DFT results

Q: What does harmonic transition-state theory on optB88-vdW//rev-vdW-DF2 give for the surface reaction cyclo[CH2CH2CH2CH2CH2CH2](ads) → cyclo[CH2CH2CH2CH2CH2CH](ads) + H(ads) on Rh(100) (remark: the same calculation in rev-vdW-DF2 missed its lab check on barriers)?
A: The log10 of the forward rate constant in s⁻¹ (200 °C) is 7.7, the log10 of the forward rate constant in s⁻¹ (300 °C) is 8.6, the log10 of the forward rate constant in s⁻¹ (400 °C) is 9.1, the log10 of the backward rate constant in s⁻¹ (300 °C, per site at unit coverages) is 8.0 and the log10 of the reaction probability per collision from the gas (300 °C) is -0.1.

Task: estimate the harmonic transition-state theory on RPBE//rev-vdW-DF2 result for the surface reaction CH3CH2I_ads → C2H5_ads + I_ads on Mo(110) with 1.7 × 10¹⁴ cm⁻² of preadsorbed C6H6 (1.75 nm² cell) (remark: further bonds break past the saddle).
Answer: log10 of the forward rate constant in s⁻¹ (200 °C) 11.5, log10 of the forward rate constant in s⁻¹ (300 °C) 11.7, log10 of the forward rate constant in s⁻¹ (400 °C) 11.8 and log10 of the backward rate constant in s⁻¹ (300 °C, per site at unit coverages) -1.8

Q: What does harmonic transition-state theory on r2SCAN+rVV10//rev-vdW-DF2 give for CH3CH(CH3)OH* → CH3CH(CH3)O* + H* on Ru(0001) at a p-cymene precoverage of 0.6 nm⁻² (1.59 nm² cell, cymene: p-cymene) (remark: the same calculation in rev-vdW-DF2 missed its lab check on clean surfaces' barriers; may be too fast, as any rise to the separated fragments isn't counted)?
A: The log10 of the forward rate constant in s⁻¹ (200 °C) is 7.7, the log10 of the forward rate constant in s⁻¹ (300 °C) is 8.6 and the log10 of the forward rate constant in s⁻¹ (400 °C) is 9.2.

Q: What does harmonic transition-state theory on rev-vdW-DF2 give for the reaction Ir(cod)(Cp)* → Ir(cyclo[CCHCHCHCH])(cod)* + H* on Ir(211) precovered with 7.7 CO per nm² (1.82 nm² cell, cod: 1,5-cyclooctadiene) (remark: this method missed its lab check on clean surfaces' barriers; the saddle has no imaginary mode on a rigid slab; the barrier may be too low, as DFT didn't follow the whole path; may be too fast, as any rise to the separated fragments isn't counted)?
A: The log10 of the forward rate constant in s⁻¹ (200 °C) is 3.6, the log10 of the forward rate constant in s⁻¹ (300 °C) is 5.1 and the log10 of the forward rate constant in s⁻¹ (400 °C) is 6.2.